Simulation summary

Compound  Case  Method  Remark  Result
wurtzite AlN with Sr on 4.17% of the cation sites and Sn on 4.17% of the cation sites  stress-free, one quasi-random Al44Sr2Sn2N48 cell, lowest unconstrained path found for polarization reversal in 48 formula units  r2SCAN+rVV10  not checked against measurements  polarisation switching barrier 83.9 meV per formula unit
La–Ge co-doped polar o-phase Hf0.5Zr0.5O2 (Pca2_1) with La on 6.25% and Ge on 3.12% of cation sites, compensated by vacancies on 1.56% of O sites  fully relaxed, one Zr15Hf14La2GeO63 SQS, uniform switching through the tetragonal P4_2/nmc structure  DFT (PBEsol)  not checked against measurements; includes an atom's hop to another site  polarisation switching barrier 33.2 meV per formula unit; ΔE between final and initial polarization states, E_final − E_initial, with dopants kept on their original sites -3.3 meV per formula unit; ferroelectric polarization P_s along c, half of the total reversal 2P_s 47.5 μC cm⁻²